{"compound": "near-interface Al_Si in SiO2/4H-SiC (polar faces)", "system": "1.4 Å into the 4H-SiC from interface 2, the C face, (000-1), of 4H-SiC against SiO2, at a site bonded to 4 C", "method": "HSE", "remark": "one site in one model", "spin-only total magnetic moment of the supercell, charge state -1 [μ_B]": 0.00, "shortest bond length of the Al atom, to C, charge state -1 [Å]": 1.964, "atomic charge of Al in the intrinsic atomic orbital basis, charge state -1 [e]": 0.80}
{"compound": "buckled-dimer Si0.5Ge0.5(100)p(2×2) surface without adsorbates", "system": "F atom (in F5W; bonded to W; F-W 1.85 Å; one of 3 alike) of reacted WF6 (split into F5W (on Ge and Si) and F (on Si)), coverage 0.82 per nm²", "method": "r2SCAN+rVV10", "remark": "one random arrangement of the alloy; other products may be lower", "height above the topmost non-hydrogen atom of the adsorbate-free surface [Å]": 1.7}
{"compound": "F at the Σ9 (221)[1-10] symmetric tilt grain boundary in fcc Ir", "system": "substituting for Ir, 1.13 solute atoms per nm²", "method": "LAK + Landauer transport", "remark": "the same calculation in r2SCAN missed its lab check on pure metals' clean boundaries; may not be converged", "added area-specific resistance vs. the undoped boundary [fΩ m²]": 0.018, "area-specific resistance [fΩ m²]": 0.693, "average electron reflection coefficient [%]": 57.2, "Landauer conductance per unit area [×10¹⁵ S/m²]": 0.8251}
{"compound": "clean rutile TiO2 (110) surface", "system": "ordered monolayer of the thiol C6H6S (R-SH → RS* + H*, R = phenyl, H* on a surface anion)", "method": "rev-vdW-DF2", "remark": "this kind of calculation missed its lab check; sensitive to the slab's thickness; at one density or more, not every molecule is bonded to the surface; at one density or more, protons moved, so the layer isn't quite the equation's product", "surface coverage that minimizes the energy per molecule (out of 2.61, 3.49 and 5.23) [molecules/nm²]": 2.61}
{"compound": "clean Cu2O(111) surface", "system": "C atom (in CH3; bonded to 3 H, and to O of the surface) of reacted AlMe2Cl (split into CH3AlCl (on Cu and O) and CH3O (with O from the slab, with no bond to the surface)), coverage 0.81 per nm²", "method": "PBEsol ΔSCF on r2SCAN+rVV10 geometries", "remark": "its lab check passed, but had no case like this; another termination may be more stable; the surface is metastable, as it has a lower form; other products may be lower; less sure, as electrons probably drifted into a level that the hole pulls down", "EB(C 1s) (adsorbate-free surface E_vac = 0, calibrated to one experimental line) [eV]": 291.60}
{"compound": "cubic AlRu", "space_group": "Pm-3m", "system": "Cu-N pair (Cu on Ru's site and interstitial N), CsCl type structure, 108-site supercell", "method": "RPBE on rescaled r2SCAN geometries", "remark": "not checked against measurements", "maximum binding energy among the configurations examined (attraction positive) [eV]": -0.062}
{"compound": "CH3OH adsorbed on Al/Cu-terminated η2-CuAl(001) (axes b < c < a)", "method": "RPBE//rev-vdW-DF2", "remark": "the same calculation in rev-vdW-DF2 missed its lab check", "adsorption energy ΔE_ads (exothermic negative) [eV]": -0.45, "formation energy referenced to gas-phase CH4, H2O and H2 [eV]": 0.84}
{"compound": "antipolar Pbca-HfO2 with 6.25% of the host cations replaced by strontium and 3.12% of the oxygen sites left vacant to compensate", "system": "clamped to the polar phase's (111) plane at +2% biaxial strain, in its own lowest orientation, one quasi-random Hf30Sr2O62 cell", "method": "DFT-LDA", "remark": "not checked against measurements", "shortest pseudocubic lattice parameter [Å]": 5.020, "middle pseudocubic lattice parameter [Å]": 5.092, "longest cell edge in the pseudocubic setting [Å]": 5.231}
{"compound": "amorphous InZnO_x (In/Zn = 1/3)", "system": "O atom (bonded to 4 Zn; 3.18 Å from the defect) at an O vacancy holding two H (charge +2; as one H on metal and a hydroxyl; the missing O was bonded to 4 Zn; nearest metals Zn at 1.9 Å, Zn at 1.9 Å, Zn at 2.1 Å, Zn at 3.2 Å and Zn at 3.4 Å)", "method": "LAK on r2SCAN geometries", "remark": "such values missed their lab check; a learned potential made the glass", "¹⁷O NMR quadrupolar coupling parameter C_Q [MHz]": -2.60}
{"compound": "reaction TiCpCl3(g) + 7/2 SiH3CH3(g) → TiSi2(s) + 17/6 CH3CCH(g) + 3/2 SiCl2(g) + 22/3 H2(g)", "method": "optB88-vdW//rev-vdW-DF2", "remark": "this method missed its lab check, putting depositions too far uphill", "electronic energy change of the reaction, ΔE [eV]": 9.70, "Gibbs reaction energy at 200 °C, all gases at 1 bar each [eV]": 4.51, "Gibbs reaction energy at 300 °C, all gases at 1 bar each [eV]": 3.60, "Gibbs reaction energy at 400 °C, all gases at 1 bar each [eV]": 2.68}
{"compound": "RuF5(a) → RuF4(a) + F(a) on the Ru(0001) surface with a preadsorbed silicon density of 11.8 atoms/nm²", "system": "1.02 nm² cell", "method": "RPBE//rev-vdW-DF2", "remark": "the layer has a lower arrangement that the search missed; an earlier saddle may be higher; a reactant or product has no intact minimum; further bonds break past the saddle", "energy of the activated complex relative to the reactant in the gas phase [eV]": -3.68}
{"compound": "V_O–2H complex near the o-Hf0.5Zr0.5O2(100)/a-SiO2 interface", "system": "1.8 Å into the orthorhombic Hf0.5Zr0.5O2 from interface 1", "method": "r²SCAN", "remark": "one site in one model; the passivant doesn't stay bonded at the defect; the defect moves or rebonds away from this site; this method missed its lab check", "bond length O-H (q = +4) [Å]": 0.964, "oxygen–hydrogen harmonic stretching wavenumber, charge state +4 [cm-1]": 3781, "anharmonic ν̃(O–H) stretch, charge state +4 [cm-1]": 3609, "harmonic ν(O-D) at q = +4 [cm-1]": 2753, "anharmonic ν(O-D), q = +4 [cm-1]": 2660}
{"compound": "a-Ta2O5 functionalized with OH at 4.7 groups/nm²", "system": "surface O atom (bonded to 2 Ta, and to Hf of the adsorbate; 1.9 Å below the adsorbate-free surface's top heavy atom) beside the adsorbed product of the step O-H* + O-Hf(NEtMe)3* → (O)2Hf(NEtMe)2* + HNEtMe (earlier: Hf(NEtMe)4 binds at O-H and loses NEtMe as HNEtMe), coverage 0.79 per nm²", "method": "PBEsol ΔSCF on r2SCAN+rVV10 geometries", "remark": "its lab check passed, but had no case like this; one small patch, and a learned potential made the glass; the surface is metastable, as it has a lower form; the product may have lower forms", "EB(O 1s) (adsorbate-free surface E_vac = 0, calibrated to one experimental line) [eV]": 535.21, "O 1s binding energy shift relative to the substrate peak [eV]": -0.13}
{"compound": "scandium and tungsten co-doped ZrO2, monoclinic P21/c polymorph, 12.5% and 6.25% of cation sites respectively", "system": "stress-free, one quasi-random Zr26Sc4W2O64 cell", "method": "HSE", "average clamped static dielectric constant": 20.3, "lowest principal static dielectric constant at constant strain": 16.5, "middle principal static relative permittivity at fixed strain": 21.0, "largest principal low-frequency dielectric constant, clamped (fixed strain)": 23.4}
{"compound": "SiO2 on the Si3N4 substrate", "system": "Si atom (bonded to 2 O at 1.62 to 1.63 Å, 1 N at 1.73 Å and 1 Si at 2.38 Å; 1.4 Å from the defect's centre; 0.5 Å into the amorphous SiO2 from the interface) at an O vacancy (charge 0; 0.4 Å into the amorphous SiO2 from the interface) in a stack", "method": "r2SCAN ΔSCF on HSE06 geometries", "remark": "atoms' shifts narrowly missed their lab check; one small model of the interface; the frozen core made Si's shifts 12% too large in test molecules", "Si 2p binding energy shift with respect to the same atom without the defect [eV]": -0.58}
{"compound": "α-In2Se3-type monolayer Ga2SeTe2 (Se-Ga-Te-Ga-Te, bottom to top)", "system": "the polar form is the one with its fourfold metal below, in a form that is polar, but stacked as AbBaC, on its own relaxed lattice", "method": "r2SCAN+rVV10", "remark": "not checked against measurements; rough, as the gap is nearly or fully closed; the gap closes away from the polar form, so it's sensitive to the k-mesh; the polar form is unstable", "total-energy difference E − E(polar) [meV per 5-atom cell]": 1.30}
{"compound": "monoclinic Ga2O3", "system": "Mg_Ga, charge -1, at a 6-fold site of Ga, Cs symmetry", "method": "r²SCAN", "average distance between the defect Mg atom and 3 neighboring O atoms [Å]": 2.010, "total spin moment m_spin [μ_B]": 0}
{"compound": "H-covered (110) surface of diamond", "system": "reaction CH3(g) + H* → CH4(g) (abstraction by a radical) at a surface C atom, 1.07 nm² cell", "method": "ωB97M-V//r2SCAN+rVV10 with a CCSD(T) cluster correction", "remark": "not checked against measurements", "binding energy before reaction (negative if bound) [eV]": -0.15, "net reaction energy including product desorption, from separated reactants to separated products [eV]": -0.35, "ΔE_rxn from the separated reactants to the adsorbed products, prior to desorption [eV]": -0.52, "energy needed to release the adsorbed product into the gas phase [eV]": 0.18}
{"compound": "monoclinic HfO2", "space_group": "P21/c", "system": "N_O-Ba_Hf, charge +3, on the O site with 3 Hf at 2.04 to 2.14 Å", "method": "r²SCAN", "remark": "such values missed their lab check", "initial-state O 1s BE shift vs. pristine bulk (one atom, 1.7 Å from defect center) [eV]": 4.60, "initial-state O 1s BE shift vs. pristine bulk (one atom, 1.8 Å from defect center) [eV]": 4.64, "initial-state O 1s core-level binding-energy shift relative to the perfect crystal (single atom 2.9 Å from the defect center, lower value of the 2 inequivalent sites at that distance) [eV]": 0.19, "initial-state O 1s core-level binding energy shift relative to the pristine crystal for an atom 2.9 Å from the defect center (higher value of 2 inequivalent site types at that distance) [eV]": 1.11, "initial-state O 1s BE shift vs. pristine bulk (one atom, 3.0 Å from defect center) [eV]": 0.26, "initial-state O 1s core-level binding-energy shift relative to the perfect crystal (single atom 3.2 Å from the defect center, lower value of the 2 inequivalent sites at that distance) [eV]": 0.17}
{"compound": "MoO2Cl2 on GaAs(110) with full OH coverage of the top Ga atoms and full H coverage of the top As atoms (one per atom)", "system": "coverage 0.74 per nm², intact", "method": "RPBE-D3//r2SCAN+rVV10", "remark": "not checked against measurements; the surface is metastable, as it has a lower form; at best metastable, as a reacted form is lower in r2SCAN+rVV10", "adsorbate binding energy Eb (more negative = stronger binding) [eV]": -1.05}
{"compound": "Nb2N", "space_group": "P-31m", "system": "Os on Nb's site", "method": "optB86b-vdW on r2SCAN geometries", "remark": "not checked against measurements", "Os impurity formation energy, referenced to bulk Os and bulk Nb [eV]": 2.59}
{"compound": "the gas-phase dissociative electron attachment e⁻ + GaMe2(OAc) → GaMe2 + OAc⁻", "method": "CCSD(T)//ωB97X-D3(BJ)", "remark": "not checked against measurements", "Eth (thermochemical, 0 K) [eV]": 1.93}
{"compound": "hexagonal ZnO (P63mc) with Bi substituting for 2.78% of the Zn atoms (1.2×10²¹ cm⁻³)", "system": "periodic array of neutral dopants, at the undoped r2SCAN lattice, no spin-orbit coupling", "method": "TASK on r2SCAN geometries", "remark": "not checked against measurements; one dopant per cell can't show mixed charge states", "number of conduction-band electrons per donor": 1}
{"compound": "orthorhombic SnCu3", "space_group": "Pmmn", "system": "D0a structure, axes b < c < a, in tension along [001], other stresses relaxed", "method": "r²SCAN", "lowest normal-mode frequency of a small supercell at tensile strain ε = 15% (centre-of-mass translations omitted, negative for an unstable mode) [THz]": 1.20}